| crystal | system | method | remark | segregation energy from a substitutional site in bulk CoSi2 (negative if bound) (most stable site) [eV] |
|---|---|---|---|---|
| Ti substituting for Si at the coincidence interface of Si-terminated CoSi2(111) with Ti(0001) | A = 0.86 nm² per solute, coincidence lattice of 7:12 surface meshes, azimuthal rotation 10.9°, Ti strained by -2.2% and -2.2% | PBEsol | not checked against measurements; an idealized interface, with no sites tried inside the Ti; the partner has distorted; the interface was relaxed in a higher electronic state | -0.37 |